Computed values

When ZrSnSeS3 (Pmn21) is calculated with r2SCAN+rVV10, the average Zr vibrational frequency ωav is 134 cm-1, the average Sn vibrational frequency ωav is 124 cm-1, the average Se vibrational frequency ωav is 147 cm-1 and the average S vibrational frequency ωav is 234 cm-1. We ran r2SCAN+U on double perovskite Y2CoMnO6 and found that its average Y vibrational frequency ωav is 181 cm-1, its average Co vibrational frequency ωav is 228 cm-1, its average Mn vibrational frequency ωav is 348 cm-1 and its average O vibrational frequency ωav is 426 cm-1. When Sr2Ag(BO3)2 (C2/m) is calculated with r2SCAN, the centroid of the phonon DOS is 443 cm-1, the TD derived from the average phonon frequency is 851 K, the width of the widest forbidden frequency range between phonon bands is 207 cm-1, the zero-point energy (ZPE) is 82.5 meV per atom and the isochoric specific heat capacity (298 K) is 0.479 kJ/(kg K). We ran r2SCAN on GeSi3 (P-4m2) and found that its average Ge vibrational frequency ωav is 192 cm-1 and its average Si vibrational frequency ωav is 337 cm-1. We ran r2SCAN+rVV10 on La2TeS2 (Immm) and found that its average La vibrational frequency ωav is 111 cm-1, its average Te vibrational frequency ωav is 79 cm-1 and its average S vibrational frequency ωav is 214 cm-1. We ran r2SCAN+rVV10 on AgInTeSe (Cc) and found that its average Ag vibrational frequency ωav is 76 cm-1, its average In vibrational frequency ωav is 118 cm-1, its average Te vibrational frequency ωav is 109 cm-1 and its average Se vibrational frequency ωav is 146 cm-1. We ran r2SCAN+U on Li2VSiO5 (P4/nmm) and found that its average Li vibrational frequency ωav is 335 cm-1, its average V vibrational frequency ωav is 367 cm-1, its average Si vibrational frequency ωav is 585 cm-1 and its average O vibrational frequency ωav is 487 cm-1. We ran r2SCAN on Ca3PbH2 (Cmcm) and found that its average Ca vibrational frequency ωav is 160 cm-1, its average Pb vibrational frequency ωav is 62 cm-1 and its average H vibrational frequency ωav is 972 cm-1. When ZnMnGa4Se8 (P-4) is calculated with r2SCAN+rVV10, the average Zn vibrational frequency ωav is 143 cm-1, the average Mn vibrational frequency ωav is 169 cm-1, the average Ga vibrational frequency ωav is 178 cm-1 and the average Se vibrational frequency ωav is 153 cm-1. We ran r2SCAN+rVV10 on LaAlTe2 (Pm) and found that its average La vibrational frequency ωav is 111 cm-1, its average Al vibrational frequency ωav is 211 cm-1 and its average Te vibrational frequency ωav is 102 cm-1. When In(TeO3)Cl (P21/c) is calculated with r2SCAN+rVV10, the average In vibrational frequency ωav is 157 cm-1, the average Te vibrational frequency ωav is 186 cm-1, the average Cl vibrational frequency ωav is 171 cm-1 and the average O vibrational frequency ωav is 427 cm-1. We ran r2SCAN on Al5As3S3 (Pmm2) and found that its average Al vibrational frequency ωav is 313 cm-1, its average As vibrational frequency ωav is 181 cm-1 and its average S vibrational frequency ωav is 243 cm-1. When AlSiSe (R-3m) is calculated with r2SCAN+rVV10, the average Al vibrational frequency ωav is 295 cm-1, the average Si vibrational frequency ωav is 333 cm-1 and the average Se vibrational frequency ωav is 146 cm-1. When Ag2GeS3 (Cmc21) is calculated with r2SCAN, the average Ag vibrational frequency ωav is 65 cm-1, the average Ge vibrational frequency ωav is 196 cm-1 and the average S vibrational frequency ωav is 247 cm-1. When BiZnO2F (P4mm) is calculated with r2SCAN+rVV10, the average Bi vibrational frequency ωav is 112 cm-1, the average Zn vibrational frequency ωav is 198 cm-1, the average O vibrational frequency ωav is 421 cm-1 and the average F vibrational frequency ωav is 214 cm-1. We ran r2SCAN on Zr3Cu (P4/mmm) and found that its average Zr vibrational frequency ωav is 141 cm-1 and its average Cu vibrational frequency ωav is 105 cm-1. When CaAu2O4 (I41/a) is calculated with r2SCAN, the average Ca vibrational frequency ωav is 191 cm-1, the average Au vibrational frequency ωav is 161 cm-1 and the average O vibrational frequency ωav is 462 cm-1. We ran r2SCAN+rVV10 on CH3O3PSn (tin(II) methylphosphonate) (P21/c) and found that its average Sn vibrational frequency ωav is 123 cm-1, its average H vibrational frequency ωav is 1585 cm-1, its average C vibrational frequency ωav is 708 cm-1, its average P vibrational frequency ωav is 605 cm-1 and its average O vibrational frequency ωav is 481 cm-1. We ran r2SCAN on HfV4S8 (P63/mmc) and found that its average Hf vibrational frequency ωav is 112 cm-1, its average V vibrational frequency ωav is 267 cm-1 and its average S vibrational frequency ωav is 284 cm-1. When Mn(SeO3)2 (manganese(IV) selenite) (P21/c) is calculated with r2SCAN+U, the average Mn vibrational frequency ωav is 345 cm-1, the average Se vibrational frequency ωav is 247 cm-1 and the average O vibrational frequency ωav is 461 cm-1. We ran r2SCAN on Tm6Zn23 (Fm-3m) and found that its average Tm vibrational frequency ωav is 97 cm-1 and its average Zn vibrational frequency ωav is 142 cm-1. We ran r2SCAN+rVV10 on (H3O)Nd(SO4)2 (P21/c) and found that its average Nd vibrational frequency ωav is 142 cm-1, its average H vibrational frequency ωav is 1622 cm-1, its average S vibrational frequency ωav is 686 cm-1 and its average O vibrational frequency ωav is 506 cm-1. We ran r2SCAN+rVV10 on Cu2HgSnTe2S2 (Fmm2) and found that its centroid of the phonon DOS is 140 cm-1, its TD derived from the average phonon frequency is 269 K, its width of the widest forbidden frequency range between phonon bands is 23 cm-1, its zero-point energy (ZPE) is 26.1 meV per atom and its isochoric specific heat capacity (298 K) is 0.248 kJ/(kg K). We ran r2SCAN+U on Ti2(SO4)3 (titanium(III) sulfate) (P-1) and found that its average Ti vibrational frequency ωav is 287 cm-1, its average S vibrational frequency ωav is 696 cm-1 and its average O vibrational frequency ωav is 511 cm-1. When Cs2ZnBr4 (cesium tetrabromozincate) (Pnma) is calculated with r2SCAN+rVV10, the average Cs vibrational frequency ωav is 50 cm-1, the average Zn vibrational frequency ωav is 156 cm-1 and the average Br vibrational frequency ωav is 89 cm-1. We ran r2SCAN+rVV10 on InTeBr (P21/c) and found that its average In vibrational frequency ωav is 118 cm-1, its average Te vibrational frequency ωav is 108 cm-1 and its average Br vibrational frequency ωav is 87 cm-1. We ran r2SCAN+rVV10 on InI (indium(I) iodide) (Cmcm) and found that its average In vibrational frequency ωav is 52 cm-1 and its average I vibrational frequency ωav is 61 cm-1. When MgZnF4 (Pnc2) is calculated with r2SCAN, the average Mg vibrational frequency ωav is 342 cm-1, the average Zn vibrational frequency ωav is 192 cm-1 and the average F vibrational frequency ωav is 304 cm-1. We ran r2SCAN+rVV10 on In4Se3S2 (C2/m) and found that its average In vibrational frequency ωav is 101 cm-1, its average Se vibrational frequency ωav is 122 cm-1 and its average S vibrational frequency ωav is 210 cm-1. We ran r2SCAN on zircon-type bismuth vanadate and found that its average Bi vibrational frequency ωav is 83 cm-1, its average V vibrational frequency ωav is 414 cm-1 and its average O vibrational frequency ωav is 388 cm-1. We ran r2SCAN+rVV10 on Ba2Sr2BiSbO (I4mm) and found that its average Ba vibrational frequency ωav is 76 cm-1, its average Sr vibrational frequency ωav is 119 cm-1, its average Bi vibrational frequency ωav is 69 cm-1, its average Sb vibrational frequency ωav is 93 cm-1 and its average O vibrational frequency ωav is 260 cm-1. We ran r2SCAN+rVV10 on LaYS3 (Pnma) and found that its average La vibrational frequency ωav is 99 cm-1, its average Y vibrational frequency ωav is 157 cm-1 and its average S vibrational frequency ωav is 216 cm-1.